When Ag2Pt2AlGa (Pm) is calculated with HISS+SOC (remark: doubtful: it includes the strain energy of another functional's geometry), the energy of mixing from Ag4AlGa and Pt4AlGa in the Pmc21 structure is -91.79 meV/atom.
We ran HSE on AgPt3AlGa (Pmc21) (remark: doubtful: it includes the strain energy of another functional's geometry) and found that its energy of mixing from Ag4AlGa and Pt4AlGa in the Pmc21 structure is -63.83 meV/atom.